Simulation summary

- scheelite-type BaMoO4 [No. 88], zirconium substituting for molybdenum, 1 in 4: HSE06 calculated widest band gap in the vicinity of the Fermi level 2.907 eV, calculated energy of the lowest unoccupied state relative to the highest occupied state 2.002 eV, total magnetization of the cell 2 Bohr magnetons, largest single-site spin moment (m_max) 0.813 Bohr magnetons [experimental value: undoped BaMoO4 (scheelite, I41/a): optical gap = 4.47 eV (powder, ball-milled 30 min at 850 rpm, crystallite size 27 nm, UV-Vis absorption)]
- NiO [R-3m], Te substituting for Ni, 1 in 14: HSE06 (remark: doubtful: it includes the strain energy of another functional's geometry) ΔE_sub 8.18 eV
- Au3Ag4Sn2 [C2/m], (100) surface, 8.9 Å film: MVS calculated band gap E_g 0.00 eV
- MnCoPdAu6 [Cm]: r2SCAN E_f -0.10 eV per atom
- GeNi2 [No. 189], zinc substituting for germanium (site 1 of 2), 1 in 9: HSE06 (remark: doubtful: it relaxed to a cell whose proportions differ from the given one's by over 8%) density of states N(E) averaged over approximately E_F ± 0.4 eV 0.330 states/eV per atom
- YbAl2Si2 [P-3m1], neutral H interstitial, 30-atom cell, from the pure elements: PBEsol energy of formation 0.28 eV
- D022 NbPd3 [No. 139], tin substituting for palladium (site 1 of 2), 1 in 27: SCAN+rVV10 density of states N(E) averaged over approximately E_F ± 0.4 eV 0.469 states/eV per atom
- Co5Fe2Ni2Ru [No. 8]: r2SCAN total magnetic moment per atom 1.58 Bohr magnetons per atom